| Compound | System | Functional | Remark | log10 γ (reaction probability per gas-phase collision with the surface, no blocking by the layer, 300 °C) |
|---|---|---|---|---|
| elementary step CH₃OH* ⟶ CH₂OH* + H* on a Ru(101̄5) surface precovered with 2,3-dimethylbutadiene at 1.2 nm⁻² | 1.69 nm² cell, dmbd: 2,3-dimethylbutadiene | harmonic transition-state theory on r2SCAN+rVV10//rev-vdW-DF2 | the same calculation in rev-vdW-DF2 missed its lab check on clean surfaces' barriers; any barrier to entering the layer is left out | 0.0 |
| the reaction (CH3)3CNH2* → CH3C(CH2)(CH3)NH2* + H* on Ir(111) precovered with 2.9 CH2CHCH2 per nm² | 1.03 nm² cell | harmonic transition-state theory on RPBE//rev-vdW-DF2 | any barrier to entering the layer is left out; may be too fast, as any rise to the separated fragments isn't counted | -21.0 |